| formula | functional | remark | bond strength (BDE, 0 K) [eV] |
|---|---|---|---|
| gas-phase dissociation TaCl5(SMe2) → TaCl4(SMe2) + Cl | r²SCAN-D4//ωB97X-D3(BJ) | not checked against measurements | 3.77 |